DFT results

Ca3Pd2 (space group R-3), neutral Pd-on-Ca antisite (14-fold site), 30-atom supercell; PBEsol; density of states within about 0.4 eV of the Fermi level: 0.432 states/eV per atom
Mg2InBi (space group Pmmn); HSEsol (remark: doubtful); density of states within about 0.4 eV of the Fermi level: 0.392 states/eV per atom